Task: estimate the PBEsol+DMFT result for Ir substituting for Pt (site 1 of 3) in Fe2Co3Pt5 (space group P4/mmm) (20% Ir).
Answer: largest lasting moment of a d shell in the paramagnet 2.485 μB and largest instantaneous moment of a d shell 2.753 μB

Q: What does PBEsol+D3(BJ) give for an isolated sheet of In2Si2Te5S (remark: doubtful: it includes the strain energy of another functional's geometry)?
A: The energy of mixing from InSiTe3 and InSiS3 as such sheets is 10.24 meV/atom.

Q: What does optB88-vdW give for ZnRu2W (110) (space group #123) (film thickness 4.3 Å)?
A: The density of states within about 0.2 eV of the Fermi level is 0.996 states/eV per atom.

Q: What does PBEsol give for a neutral Au interstitial in RbAuS2O8 (space group P-1) (36-atom cell)?
A: The net spin moment of the cell is 1 μB and the largest spin moment on one atom is 0.437 μB.

Task: estimate the WC result for Al4Pt7Pd5 (space group #38) (remark: doubtful: it includes the strain energy of another functional's geometry).
Answer: energy of mixing from Pt3Al and Pd3Al in the P4/mbm structure -8.738 meV/atom

Q: What does r2SCAN give for the (100) surface of La2AlSi (space group P21/m) (11.7 Å film)?
A: The calculated band gap is 0.0 eV.

Q: What does r2SCAN give for Ni3Co3V (0001) (space group #176) (film thickness 10.0 Å) (remark: doubtful)?
A: The net magnetic moment is 0.7 μB/atom.

Q: What does HSE06+D3 give for Ga2In6TeSe7 (space group #8)?
A: The calculated smallest direct gap is 1.247 eV.

Q: What does PBEsol give for Zn substituting for Au (site 1 of 2) in BaLaAu4 (space group I-4m2) (1 in 20)?
A: The density of states within about 0.4 eV of the Fermi level is 0.526 states/eV per atom.

Q: What does HSE06 give for a neutral aluminum vacancy (site 1 of 3) in Al9Y2Sr (space group #166) (48-atom supercell)?
A: The density of states within about 0.4 eV of the Fermi level is 0.371 states/eV per atom.

Task: estimate the PBEsol result for zinc substituting for platinum (next to 6 Pt and 6 Sc) in Pt2Sc (space group #70) (substituted fraction x = 1/16).
Answer: substitution energy 0.9 eV

Q: What does r2SCAN give for cadmium substituting for silver in Ag2Pt7La3 (space group #12) (substituted fraction x = 1/6)?
A: The lattice constant a is 9.597 Å, the lattice constant b is 5.540 Å, the lattice constant c is 9.501 Å, the mean distance from the doped site to its 6 nearest neighbours is 2.810 Å and the change in volume per atom is 0.424 %.

Q: What does r2SCAN give for Ga4YMg2 (001) (space group #15) (film thickness 8.6 Å)?
A: The work function is 3.9 eV.

Q: What does r2SCAN+rVV10+SOC give for a neutral zinc-on-cadmium antisite defect in ordered Cd0.5Zn0.5Te (space group #156) (vs. pure elements, 36 atoms/cell) (remark: doubtful: it includes the strain energy of another functional's geometry)?
A: The formation energy is 0.0 eV.

Task: estimate the r2SCAN result for a neutral Te vacancy (next to 3 Sn) in a sheet of SnZnTe2 (36-atom cell, from the pure elements).
Answer: formation energy 2.1 eV

Task: estimate the HSE06 result for a sheet of SnFBr (space group P21/m) (3 layers).
Answer: calculated band gap 4.2 eV